Computed values

r²SCAN, for one domain at 0 K run on Ba3Zn7O10 (Cmc21) finished: size of the longitudinal piezoelectric coefficient d along c = 101.8 pC/N
r²SCAN, for one domain at 0 K run on Li2HfWN4 (Pc) finished: size of the longitudinal piezoelectric coefficient d along c = 22.4 pC/N
r²SCAN+rVV10, for one domain at 0 K run on monoclinic NaK2SbSeS3 (#4) finished: size of the longitudinal piezoelectric coefficient d along c = 0.0 pC/N
r²SCAN, for one domain at 0 K run on orthorhombic V2Ca2O7 (#46) finished: size of the longitudinal piezoelectric coefficient d along c = 7.0 pC/N
r²SCAN, for one domain at 0 K run on rhombohedral TaMg3ON3 (#160) finished: size of the longitudinal piezoelectric coefficient d along c = 5.0 pC/N
r²SCAN, for one domain at 0 K run on Ba7HfTi6O21 (R3) finished: size of the longitudinal piezoelectric coefficient d along c = 12.6 pC/N
r²SCAN, for one domain at 0 K run on tetragonal Y2Ba4NaB8O18IBr2 (#102) finished: size of the longitudinal piezoelectric coefficient d along c = 10.2 pC/N
r²SCAN, for one domain at 0 K run on orthorhombic Al2ScN3 (#36) finished: size of the longitudinal piezoelectric coefficient d along c = 19.8 pC/N
r²SCAN, for one domain at 0 K run on triclinic SnTiF6 (#1) finished: size of the longitudinal piezoelectric coefficient d along c = 7.0 pC/N
r²SCAN, for one domain at 0 K run on hexagonal Al3YN4 (#186) finished: size of the longitudinal piezoelectric coefficient d along c = 9.5 pC/N
r²SCAN+rVV10, for one domain at 0 K run on BaCdGeS4 (Ama2) finished: size of the longitudinal piezoelectric coefficient d along c = 0.0 pC/N
r²SCAN+rVV10, for one domain at 0 K run on rhombohedral ordered NaSn0.5Ge0.5Br3 (#146) finished: size of the longitudinal piezoelectric coefficient d along c = 49.8 pC/N